| Crystal | Case | Method | Remark | Electric quadrupole coupling constant C_Q of the O-17 nucleus [MHz] |
|---|---|---|---|---|
| amorphous InGaZnO4 of low density (5.24 g/cm³) | O atom (bonded to 1 Ga and 3 Zn; 3.89 Å from the defect) at interstitial H (charge +1; as a hydroxyl; nearest metals Ga at 2.3 Å, Zn at 2.6 Å, Zn at 2.8 Å, Ga at 3.3 Å and In at 3.5 Å) | LAK on r2SCAN geometries | such values missed their lab check; a learned potential made the glass | -2.20 |
| amorphous oxide with a metal composition of In:Ga:Zn = 1:3:6 | O atom (bonded to 1 In, 1 Ga and 2 Zn; to 1 In, 1 Ga and 1 Zn without the defect; 2.70 Å from the defect) at an O vacancy holding two H (charge 0; as two H on metals; the missing O was bonded to 1 In, 1 Ga and 2 Zn; nearest metals Ga at 1.8 Å, Zn at 1.8 Å, Zn at 2.5 Å, In at 2.9 Å and Zn at 3.5 Å) | HSE06 on r2SCAN geometries | such values missed their lab check; a learned potential made the glass; includes a lasting rearrangement of the glass | 3.92 |
| amorphous In2O3 | O atom (bonded to 3 In at 2.14 to 2.15 Å), defect-free, quenched sample 1 | LAK on r2SCAN geometries | such values missed their lab check; a learned potential made the glass | 3.53 |
| amorphous oxide with a metal composition of In:Ga:Zn = 1:3:2 | O atom (bonded to 1 In, 1 Ga and 1 Zn; 3.58 Å from the defect) at interstitial H (charge +1; as a hydroxyl; nearest metals Zn at 2.4 Å, Zn at 2.5 Å, In at 2.6 Å, Zn at 2.7 Å and Zn at 3.0 Å) | LAK on r2SCAN geometries | such values missed their lab check; a learned potential made the glass | 3.81 |